Simulation summary

We ran PBE on a 2D slab of Zr₄Se₄TeS₃ and found that its calculated band-gap energy is 0.45 eV.
When a 2D slab of InGaSe₂ in P3m1 (number of layers: 2) is calculated with LDA, the calculated band-gap energy is 0.85 eV.